First-principles data

With r2SCAN, we obtain for an In atom (neighbours O at 2.09, 2.11, 2.16 and 2.25 Å; H at 1.77 Å; nearest metal In at 3.21 Å; 1.77 Å from the defect) at interstitial H (charge -1; as H on metal; nearest metals In at 1.8 Å, Zn at 2.0 Å, In at 2.6 Å, Ga at 3.0 Å and Ga at 3.2 Å) in a-InGaZnO (In:Ga:Zn = 4:1:1) (remark: such values missed their lab check, which had only other elements; a learned potential made the glass; usually not the lowest form at this charge) a C_Q (e²qQ/h) of ¹¹⁵In of -352 MHz and a η (EFG) of 0.82.
With HSE06 on r2SCAN geometries, we obtain for an In atom (with a share of the trapped electrons; neighbours O at 2.12, 2.15, 2.17 and 2.33 Å; nearest metal In at 2.86 Å; 2.04 Å from the defect) at an O vacancy (charge 0; the missing O was bonded to 3 In and 1 Zn; nearest metals In at 1.8 Å, In at 2.0 Å, Zn at 2.5 Å, In at 2.7 Å and In at 3.5 Å) in amorphous In-Zn oxide (In:Zn = 1:3) (remark: such values missed their lab check, which had only other elements; a learned potential made the glass; it may ionize in a larger cell) a C_Q (e²qQ/h) of ¹¹⁵In of -270 MHz and a η (EFG) of 0.74.
Calculations on an In atom (neighbours O at 2.09, 2.11, 2.19, 2.25, 2.26 and 2.37 Å; nearest metal Zn at 3.05 Å; 3.0 Å from the defect) at interstitial H (charge +1; as a hydroxyl; nearest metals Zn at 2.5 Å, In at 2.8 Å, In at 2.9 Å, In at 2.9 Å and In at 3.0 Å) in a-InGaZnO (In:Ga:Zn = 10:1:1) with r2SCAN (remark: such values missed their lab check, which had only other elements; a learned potential made the glass) yield a C_Q (e²qQ/h) of ¹¹⁵In of -158 MHz and a η (EFG) of 0.52.
With HSE06 on r2SCAN geometries, we obtain for an In atom (bonded to 6 O; 2.20 Å from the defect) at an O vacancy (charge +2; the missing O was bonded to 3 In and 1 Ga; nearest metals In at 2.1 Å, In at 2.2 Å, In at 2.6 Å, Ga at 2.6 Å and In at 3.6 Å) in a-InGaO (In:Ga = 3:1) (remark: such values missed their lab check, which had only other elements; a learned potential made the glass) a C_Q (e²qQ/h) of ¹¹⁵In of 161 MHz.
With HSE06 on r2SCAN geometries, we obtain for an In atom (bonded to 6 O; 3.83 Å from the defect) at interstitial H (charge -1; as H on metal; nearest metals In at 1.7 Å, In at 2.3 Å, Ga at 3.0 Å, In at 3.1 Å and Ga at 3.1 Å) in a-InGaO (In:Ga = 1:2) (remark: such values missed their lab check, which had only other elements; a learned potential made the glass; usually not the lowest form at this charge) a C_Q (e²qQ/h) of ¹¹⁵In of -267 MHz.
Calculations on an In atom (bonded to 5 O; to 4 O without the defect; 3.46 Å from the defect) at interstitial H (charge +1; as a hydroxyl; nearest metals Zn at 2.3 Å, Zn at 2.4 Å, Zn at 2.5 Å, In at 2.6 Å and Zn at 2.7 Å) in a-InZnO (In:Zn = 1:2) with HSE06 on r2SCAN geometries (remark: such values missed their lab check, which had only other elements; a learned potential made the glass; includes a lasting rearrangement of the glass) yield a C_Q (e²qQ/h) of ¹¹⁵In of -318 MHz.
With HSE06 on r2SCAN geometries, we obtain for an In atom (bonded to 5 O at 2.11 to 2.22 Å) in a-InZnO (In:Zn = 5:1) (pristine, quenched model 7) (remark: such values missed their lab check, which had only other elements; a learned potential made the glass) a C_Q (e²qQ/h) of ¹¹⁵In of 120 MHz.
With r2SCAN, we obtain for an In atom (bonded to 5 O; 3.66 Å from the defect) at an O vacancy (charge +2; the missing O was bonded to 4 Zn; nearest metals Zn at 1.9 Å, Zn at 2.2 Å, Zn at 2.4 Å, Zn at 2.7 Å and Zn at 2.9 Å) in a-InGaZnO (In:Ga:Zn = 1:1:2) (remark: such values missed their lab check, which had only other elements; a learned potential made the glass) a C_Q (e²qQ/h) of ¹¹⁵In of 207 MHz and a η (EFG) of 0.66.
Calculations on an In atom (bonded to 5 O; to 4 O without the defect; 3.72 Å from the defect) at an O vacancy holding one H (charge -1; as H on metal; the missing O was bonded to 2 In and 2 Zn; nearest metals Zn at 1.8 Å, In at 2.3 Å, In at 2.4 Å, Zn at 2.7 Å and Zn at 3.6 Å) in a-InZnO (In:Zn = 1:5) with r2SCAN (remark: such values missed their lab check, which had only other elements; a learned potential made the glass; it may ionize in a larger cell; metals trap two of the electrons, and in HSE06 such forms are almost never as stable as charge +1) yield a C_Q (e²qQ/h) of ¹¹⁵In of -231 MHz and a η (EFG) of 0.39.
Calculations on an In atom (bonded to 4 O at 2.02 to 2.15 Å) in a-InGaZnO (In:Ga:Zn = 5:1:6) (pristine, quenched model 7) with HSE06 on r2SCAN geometries (remark: such values missed their lab check, which had only other elements; a learned potential made the glass) yield a C_Q (e²qQ/h) of ¹¹⁵In of 288 MHz.
Calculations on an In atom (bonded to 5 O; 3.81 Å from the defect) at interstitial H (charge -1; as a hydroxyl; nearest metals In at 2.4 Å, Ga at 2.4 Å, Ga at 2.5 Å, Ga at 2.8 Å and Ga at 3.1 Å) in a-InGaO (In:Ga = 1:1) with r2SCAN (remark: such values missed their lab check, which had only other elements; a learned potential made the glass; it may ionize in a larger cell; metals trap two of the electrons, and in HSE06 such forms are almost never as stable as charge +1) yield a C_Q (e²qQ/h) of ¹¹⁵In of 141 MHz and a η (EFG) of 0.75.
With r2SCAN, we obtain for an In atom (with a share of the trapped electrons; neighbours O at 2.13, 2.17, 2.27 and 2.36 Å; nearest metal Zn at 2.61 Å; 5.11 Å from the defect) at an O vacancy holding one H (charge -1; as H on metal; the missing O was bonded to 1 Ga and 2 Zn; nearest metals Ga at 1.8 Å, Zn at 1.9 Å, Zn at 2.5 Å, Ga at 2.9 Å and Zn at 3.4 Å) in amorphous In-Ga-Zn oxide (In:Ga:Zn = 1:3:6) (remark: such values missed their lab check, which had only other elements; a learned potential made the glass; it may ionize in a larger cell; metals trap two of the electrons, and in HSE06 such forms are almost never as stable as charge +1) a C_Q (e²qQ/h) of ¹¹⁵In of -342 MHz and a η (EFG) of 0.76.
Calculations on an In atom (bonded to 6 O at 2.07 to 2.37 Å) in a-InZnO (In:Zn = 2:1) (pristine, quenched model 6) with HSE06 on r2SCAN geometries (remark: such values missed their lab check, which had only other elements; a learned potential made the glass) yield a C_Q (e²qQ/h) of ¹¹⁵In of -272 MHz.
With r2SCAN, we obtain for an In atom (bonded to 4 O and 1 H; to 4 O without the defect; 2.02 Å from the defect) at interstitial H (charge -1; as H on metal; nearest metals Ga at 1.6 Å, In at 2.0 Å, In at 3.3 Å, Ga at 3.4 Å and Ga at 3.5 Å) in a-InGaO (In:Ga = 1:5) (remark: such values missed their lab check, which had only other elements; a learned potential made the glass; usually not the lowest form at this charge) a C_Q (e²qQ/h) of ¹¹⁵In of -283 MHz and a η (EFG) of 0.33.
Calculations on an In atom (bonded to 5 O; to 6 O without the defect; 2.48 Å from the defect) at an O vacancy (charge +2; the missing O was bonded to 4 In; nearest metals In at 2.5 Å, In at 2.5 Å, In at 2.5 Å, In at 2.7 Å and In at 3.5 Å) in In2O3 with an amorphous structure with r2SCAN (remark: such values missed their lab check, which had only other elements; a learned potential made the glass) yield a C_Q (e²qQ/h) of ¹¹⁵In of 244 MHz and a η (EFG) of 0.85.
With r2SCAN, we obtain for an In atom (bonded to 4 O at 2.06 to 2.09 Å) in a-InZnO (In:Zn = 1:1) (pristine, quenched model 5) (remark: such values missed their lab check, which had only other elements; a learned potential made the glass) a C_Q (e²qQ/h) of ¹¹⁵In of -207 MHz and a η (EFG) of 0.58.
Calculations on an In atom (bonded to 4 O and 1 H; to 5 O without the defect; 1.97 Å from the defect) at an O vacancy holding one H (charge -1; as H on metal; the missing O was bonded to 2 In and 1 Ga; nearest metals Ga at 1.9 Å, In at 2.2 Å, In at 2.3 Å, In at 3.0 Å and In at 3.6 Å) in amorphous In-Ga oxide (In:Ga = 2:1) with HSE06 on r2SCAN geometries (remark: such values missed their lab check, which had only other elements; a learned potential made the glass; it may ionize in a larger cell; metals trap two of the electrons, and in HSE06 such forms are almost never as stable as charge +1; includes a lasting rearrangement of the glass) yield a C_Q (e²qQ/h) of ¹¹⁵In of -188 MHz.
Calculations on an In atom (bonded to 6 O; 3.00 Å from the defect) at an O vacancy holding one H (charge -1; as H on metal; the missing O was bonded to 1 In, 1 Ga and 1 Zn; nearest metals Zn at 1.5 Å, In at 2.1 Å, Ga at 2.5 Å, Zn at 3.3 Å and Zn at 3.4 Å) in a-InGaZnO (In:Ga:Zn = 5:1:3) with HSE06 on r2SCAN geometries (remark: such values missed their lab check, which had only other elements; a learned potential made the glass; it may ionize in a larger cell; metals trap two of the electrons, and in HSE06 such forms are almost never as stable as charge +1; the sign means little, as η is near 1) yield a C_Q (e²qQ/h) of ¹¹⁵In of 114 MHz.
Calculations on an In atom (bonded to 5 O; 3.48 Å from the defect) at interstitial H (charge -1; as a hydroxyl; nearest metals Zn at 2.3 Å, Ga at 2.3 Å, In at 2.5 Å, Ga at 2.8 Å and Ga at 3.0 Å) in a-InGaZnO (In:Ga:Zn = 1:4:1) with LAK on r2SCAN geometries (remark: such values missed their lab check, which had only other elements; a learned potential made the glass; metals trap two of the electrons, and in HSE06 such forms are almost never as stable as charge +1; the sign means little, as η is near 1) yield a C_Q (e²qQ/h) of ¹¹⁵In of -123 MHz.
With LAK on r2SCAN geometries, we obtain for an In atom (with a share of the trapped electrons; neighbours O at 2.10, 2.17, 2.21 and 2.33 Å; H at 1.93 Å; nearest metal In at 2.98 Å; 1.68 Å from the defect) at an O vacancy holding one H (charge -1; as H on metal; the missing O was bonded to 3 In; nearest metals In at 1.7 Å, In at 1.8 Å, In at 2.2 Å, Zn at 3.1 Å and In at 3.2 Å) in InGaZnO4 with an amorphous structure (remark: such values missed their lab check, which had only other elements; a learned potential made the glass; it may ionize in a larger cell; metals trap two of the electrons, and in HSE06 such forms are almost never as stable as charge +1; the sign means little, as η is near 1) a C_Q (e²qQ/h) of ¹¹⁵In of 222 MHz and a η (EFG) of 0.92.
Calculations on an In atom (bonded to 5 O; to 6 O without the defect; 3.54 Å from the defect) at an O vacancy with one H 2.8 Å away (charge -1; as H on metal; the missing O was bonded to 3 In; the metals nearest to the vacant site are In at 1.9 Å, In at 2.0 Å, In at 2.5 Å, In at 3.1 Å and In at 3.2 Å) in a-InGaZnO (In:Ga:Zn = 4:2:3) with r2SCAN (remark: such values missed their lab check, which had only other elements; a learned potential made the glass; metals trap two of the electrons, and in HSE06 such forms are almost never as stable as charge +1) yield a C_Q (e²qQ/h) of ¹¹⁵In of 277 MHz and a η (EFG) of 0.68.
Calculations on an In atom (bonded to 6 O; 3.13 Å from the defect) at an O vacancy holding two H (charge 0; as two H on metals; the missing O was bonded to 1 In and 2 Ga; nearest metals Ga at 2.1 Å, In at 2.1 Å, Ga at 2.4 Å, Ga at 3.2 Å and In at 3.7 Å) in amorphous In-Ga-Zn oxide (In:Ga:Zn = 3:2:1) with r2SCAN (remark: such values missed their lab check, which had only other elements; a learned potential made the glass; the sign means little, as η is near 1) yield a C_Q (e²qQ/h) of ¹¹⁵In of 180 MHz and a η (EFG) of 0.90.
With r2SCAN, we obtain for an In atom (bonded to 6 O; 3.64 Å from the defect) at an O vacancy (charge +2; the missing O was bonded to 3 In and 1 Zn; nearest metals In at 2.5 Å, In at 2.6 Å, Zn at 2.7 Å, In at 2.9 Å and In at 3.4 Å) in a-InGaZnO (In:Ga:Zn = 3:1:1) (remark: such values missed their lab check, which had only other elements; a learned potential made the glass) a C_Q (e²qQ/h) of ¹¹⁵In of -266 MHz and a η (EFG) of 0.10.